First-principles data

When the (10-10) surface of Cu2SnBi (space group P-3m1) (3.7 Å film) is calculated with DFT-r2SCAN, the electronic DOS in a window of about ±0.2 eV centered on the Fermi energy is 0.475 states/eV per atom.

We ran DFT-r2SCAN on Ga₂PdSc₄Zn (11-20) (space group R-3m) (film 11.7 angstroms in thickness) and found that its electronic DOS in a window of about ±0.2 eV centered on the Fermi energy is 0.612 states/eV per atom.

When Hf₃Si₂ (space group P4/mbm) is calculated with DFT-r2SCAN, the electronic DOS in a window of about ±0.2 eV centered on the Fermi energy is 0.625 states/eV per atom.

When Al₄CoRu₃ (space group I4/mmm) is calculated with PBEsol+SOC, the electronic DOS in a window of about ±0.2 eV centered on the Fermi energy is 0.665 states/eV per atom.